Computed values

## C9 Li5 O10 P1 (No. 8), middle one of the dopant pairs
HSE06 results
lattice constant a: 13.19 Å
b: 9.519 Å
unit-cell edge length c: 9.639 Å
shortest P···P pair distance d_min: 2.681 Å

## 1T-titanium disulfide, point defect Sn_Ti, 1 in every 9 substituted
r²SCAN+D3(BJ) results
lattice constant a: 3.443 Å
unit-cell edge length c: 5.727 Å
average of the 6 shortest interatomic distances from the doping site: 2.530 Å
ΔV/V (per-atom volumes): 2.837 %

## Hf3AuN (Pm-3m)
r2SCAN results
lattice constant a: 4.385 Å
mass per unit volume: 14.70 g cm⁻³
average nearest-neighbor distance: 2.374 Å
average bond length from Hf to its 2 closest atoms: 2.193 Å

## In7Sn3 (P63mc)
PBEsol results
lattice constant a: 10.25 Å
unit-cell edge length c: 5.875 Å

## Zr2C (C2/m), F substituting for C, 1 in 12
r2SCAN results
lattice constant a: 5.777 Å
b: 3.337 Å
unit-cell edge length c: 5.704 Å
average of the 6 shortest interatomic distances from the doping site: 2.412 Å
ΔV/V (per-atom volumes): -0.496 %

## Ge3 La2 Rh4 Zn1 (No. 21)
r2SCAN results
lattice constant a: 6.007 Å
b: 6.009 Å
unit-cell edge length c: 10.26 Å

## Co2 Ni1 Pd3 (No. 1)
PBEsol results
lattice constant a: 2.648 Å
b: 4.566 Å
unit-cell edge length c: 6.837 Å
mass per unit volume: 10.77 g cm⁻³
average nearest-neighbor distance: 2.500 Å
average bond length from Pd to its 12 closest atoms: 2.646 Å

## Ga1 In5 Sb6 (No. 25)
r2SCAN results
lattice constant a: 4.577 Å
b: 13.80 Å
unit-cell edge length c: 6.489 Å

## Hf2 In1 Mn1 (No. 123)
r2SCAN results
lattice constant a: 3.211 Å
unit-cell edge length c: 7.155 Å
mass per unit volume: 11.86 g cm⁻³
average nearest-neighbor distance: 2.810 Å
minimum interatomic distance: 2.722 Å

## S2 Se2 Sn1 Ti1 (No. 164)
r²SCAN+D3(BJ) results
lattice constant a: 3.639 Å
unit-cell edge length c: 11.90 Å

## Pd2Al, (001) film, about 15 Å thick
PBEsol results
lattice constant a: 2.932 Å
average nearest-neighbor distance: 2.554 Å
distance between the outermost atomic planes: 12.90 Å

## trinickel silicide (No. 221), point defect Mo_Si, 1 in every 8 substituted
r2SCAN results
lattice constant a: 3.482 Å
average of the 12 shortest interatomic distances from the doping site: 2.485 Å
ΔV/V (per-atom volumes): 1.546 %

## Ge4Sb4S5Te5 (P1), Cl substituting for S (site 4 of 5), 1 in 10
rVV10 results
lattice constant a: 4.203 Å
b: 7.060 Å
unit-cell edge length c: 17.66 Å
average of the 3 shortest interatomic distances from the doping site: 2.859 Å
ΔV/V (per-atom volumes): 1.598 %

## Cd5 Mg1 S6 (No. 146)
r2SCAN results
lattice constant a: 7.168 Å
unit-cell edge length c: 20.16 Å

## HP-clinoenstatite magnesium metasilicate
HSE06 results
lattice constant a: 9.427 Å
b: 8.853 Å
unit-cell edge length c: 5.010 Å

## Pd4Au5, (100) film, about 8 Å thick ({110} on the underlying cubic axes)
PBEsol results
lattice constant a: 3.949 Å
b: 8.501 Å
average nearest-neighbor distance: 2.746 Å
distance between the outermost atomic planes: 7.025 Å

## Al4 As1 In2 P5 (No. 156), point defect Sn_In (site 1 of 2), doped with 25% tin
r2SCAN results
lattice constant a: 3.981 Å
unit-cell edge length c: 19.93 Å
average of the 4 shortest interatomic distances from the doping site: 2.638 Å
ΔV/V (per-atom volumes): 0.901 %

## YGa3As2N2 (Pmm2)
r2SCAN results
lattice constant a: 3.588 Å
b: 7.999 Å
unit-cell edge length c: 4.957 Å
mass per unit volume: 5.556 g cm⁻³
average nearest-neighbor distance: 2.139 Å
average bond length from N to its 3 closest atoms: 2.012 Å

## Au6CuIn2 (P42/mnm)
r2SCAN results
lattice constant a: 8.885 Å
unit-cell edge length c: 4.023 Å
mass per unit volume: 15.42 g cm⁻³
average nearest-neighbor distance: 2.832 Å
minimum interatomic distance: 2.744 Å

## Al1 Cu4 In3 Se8 (No. 1), point defect Ge_In (site 3 of 3), 1 in every 6 substituted
r2SCAN results
lattice constant a: 5.736 Å
b: 7.036 Å
unit-cell edge length c: 10.78 Å
average of the 4 shortest interatomic distances from the doping site: 2.572 Å
ΔV/V (per-atom volumes): -0.304 %

## LuVO4 (C2/c), Re substituting for Lu, 1 in 4
HSE06 results
lattice constant a: 4.925 Å
unit-cell edge length c: 11.10 Å
average of the 8 shortest interatomic distances from the doping site: 2.262 Å
ΔV/V (per-atom volumes): -1.496 %

## W2MoCrN4 (P-6m2)
r2SCAN results
lattice constant a: 2.802 Å
unit-cell edge length c: 11.25 Å

## LaPd8Cu4 (C2/m), Cd substituting for Pd (12-fold site), 1 in 16
r2SCAN results
lattice constant a: 10.24 Å
b: 8.894 Å
unit-cell edge length c: 5.046 Å
average of the 12 shortest interatomic distances from the doping site: 2.821 Å
ΔV/V (per-atom volumes): 1.118 %

## Fe1 Mn1 Ni1 Pd1 (No. 156)
PBEsol results
remark: doubtful
lattice constant a: 2.564 Å
unit-cell edge length c: 8.125 Å

## Cu1 Ga1 Mg6 (No. 38), point defect Mn_Mg (site 2 of 4), 1 in every 24 substituted
r2SCAN results
lattice constant a: 4.748 Å
average of the 12 shortest interatomic distances from the doping site: 2.930 Å
ΔV/V (per-atom volumes): -1.050 %

## Li2BeSiTe4 (I-4), Co substituting for Li (site 1 of 2), 1 in 8
r2SCAN results
lattice constant a: 6.225 Å
unit-cell edge length c: 11.20 Å
average of the 4 shortest interatomic distances from the doping site: 2.605 Å
ΔV/V (per-atom volumes): -1.539 %

## Al3 Ge2 Ru1 Zr3 (No. 157)
r2SCAN results
lattice constant a: 6.663 Å
unit-cell edge length c: 4.057 Å

## Cs1 Pb1 Sb1 (No. 36)
HSE06 results
lattice constant a: 4.654 Å
b: 8.032 Å
unit-cell edge length c: 14.03 Å
mass per unit volume: 5.848 g cm⁻³
average nearest-neighbor distance: 3.262 Å
average bond length from Pb to its 3 closest atoms: 3.022 Å

## Hf1 N2 Zr1 (No. 194)
r2SCAN results
lattice constant a: 3.192 Å
unit-cell edge length c: 10.77 Å
mass per unit volume: 10.40 g cm⁻³
average nearest-neighbor distance: 2.253 Å
minimum interatomic distance: 2.221 Å

## C1 N6 Nb4 Ta3 (No. 107), point defect O_N (site 3 of 6), doped with 3.33% oxygen
r2SCAN results
lattice constant a: 3.101 Å
unit-cell edge length c: 31.47 Å
average of the 6 shortest interatomic distances from the doping site: 2.356 Å
ΔV/V (per-atom volumes): 0.118 %

## In3 Pd2 (No. 164), point defect Ti_In (11-fold site), doped with 5.56% titanium
r2SCAN results
lattice constant a: 4.553 Å
unit-cell edge length c: 5.528 Å
average of the 11 shortest interatomic distances from the doping site: 2.947 Å
ΔV/V (per-atom volumes): -0.608 %

## Co3 Cu3 S8 (No. 166)
PBEsol results
lattice constant a: 6.598 Å
unit-cell edge length c: 16.57 Å